| crystal | space group | case | theory | result |
|---|---|---|---|---|
| Hf6N | P-31m | dilute Ir solute | r²SCAN | solution enthalpy ΔH_sol of iridium 0.12 eV; Ir solution enthalpy at saturation 2.56 eV; ΔV_rel(Ir) -5.9 Å³ |
| Mo2C (molybdenum carbide) | P-31m | dilute Ir impurity | r²SCAN | solution enthalpy ΔH_sol of iridium 1.03 eV; Ir solution enthalpy at saturation 1.68 eV; ΔV_rel(Ir) -0.5 Å³ |
| beta-WB | Cmcm | dilute Ir impurity | r²SCAN | solution enthalpy ΔH_sol of iridium 1.01 eV; Ir solution enthalpy at saturation 1.41 eV; ΔV_rel(Ir) 0.3 Å³ |
| Ti9C2N4 | P-3c1 | dilute Ir impurity | r²SCAN | solution enthalpy ΔH_sol of iridium 1.16 eV; Ir solution enthalpy at saturation 2.97 eV; ΔV_rel(Ir) 15.5 Å³ |
| Zr7N8 (zirconium nitride) | P-1 | dilute Ir impurity | r²SCAN | solution enthalpy ΔH_sol of iridium 2.94 eV; Ir solution enthalpy at saturation 3.03 eV; ΔV_rel(Ir) -4.3 Å³ |
| Ti3GaC2 (titanium gallium carbide) | P6_3/mmc | dilute Ir impurity | r²SCAN | solution enthalpy ΔH_sol of iridium -0.41 eV; Ir solution enthalpy at saturation 0.94 eV; ΔV_rel(Ir) -2.1 Å³ |
| Ti6C5 | C2/m | dilute Ir solute | r²SCAN | solution enthalpy ΔH_sol of iridium 1.49 eV; Ir solution enthalpy at saturation 2.38 eV; ΔV_rel(Ir) -1.8 Å³ |
| C49-TiSi2 | - | dilute Ir impurity | GGA-PBEsol | solution enthalpy ΔH_sol of iridium -0.64 eV; Ir solution enthalpy at saturation 0.79 eV; ΔV_rel(Ir) 2.8 Å³ |
| fluorite-type NiSi2 | - | dilute Ir impurity | r²SCAN | solution enthalpy ΔH_sol of iridium -1.89 eV; Ir solution enthalpy at saturation -0.11 eV; ΔV_rel(Ir) 6.0 Å³; Ir–vacancy binding energy -0.08 eV |